Computed values

| Formula | Symmetry | System | Functional | Remark | Result | experiment |
|---|---|---|---|---|---|---|
| ZrO2 | P42/nmc | (100) surface, 10.8 Å film | DFT (PBEsol) | doubtful: the cells may differ in a second way, such as a distortion that only some of them made, so their differences needn't come from the stated change | electron affinity 2.36 eV | ZrO2 (phase not stated): electron affinity = 2.07 eV |
| hexagonal TiSi₂C₃ | P6₃mc | - | DFT (PBE) | - | calculated maximum bandgap in the neighbourhood of the Fermi energy 1.137 eV; calculated E_gap (HOMO-LUMO) 1.137 eV | - |
| monoclinic TiSi₂O₆ | C2 | Ag dopant on a Ti site, substituted fraction x = 1/4 | MACE-MPA-0 (machine-learned potential) | - | ΔE_sub 11.88 eV | - |
| PbSnSSe | R3m | (11-20) surface, 6.4 Å film | DFT (PBE) | - | γ_surf 0.35 J/m^2 | - |
| rhombohedral ScInO₃ (112̄0) | R3̄ | d_slab = 10.7 Å | MACE-MPA-0 (machine-learned potential) | - | γ_surf 1.33 J/m^2 | - |
| InAlPAs | Pm | (010) surface, 6.1 Å film | DFT (PBEsol) | - | mean nearest-neighbour (NN) spacing 2.429 Å; slab thickness d between the centres of the outermost atoms 4.585 Å; minimum interatomic distance 2.333 Å | - |
| rhombohedral ZnGeN₂ | R3̄m | - | r2SCAN meta-GGA | - | a-axis lattice constant 2.957 Å; unit-cell parameter c 15.10 Å | - |
| ordered W₀.₅Mo₀.₅Te₀.₅Se₁.₅ | - | 2D sheet | Stillinger-Weber (force field) | - | mixing energy relative to isostructural WMoSe₄ and WMoTe₄ sheets -5.656 meV/atom | - |
| NiAs-type MnSb (101̄0) | - | d_slab = 14.2 Å | DFT (PBE) | - | net magnetic moment μ 1.64 Bohr magnetons per atom | - |
| monoclinic Ga₅AlN₆ | Cm | neutral N vacancy (site 1 of 6), periodic cell with 36 atoms | DFT (PBE) | doubtful: the moment doesn't fit the electron count, so bands are partly filled on this k-mesh | calculated maximum bandgap in the neighbourhood of the Fermi energy 2.322 eV; calculated E_gap (HOMO-LUMO) 0.000 eV | - |
| bcc Fe (0 0 1) | - | d_slab = 5.7 Å | DFT (PBE) | - | mean nearest-neighbour (NN) spacing 2.436 Å; slab thickness d between the centres of the outermost atoms 4.280 Å; minimum interatomic distance 2.436 Å | - |
| MoRu | P-6m2 | - | PET-OMat-S (machine-learned potential) | - | cell volume per atom 14.7 Å³ per atom | - |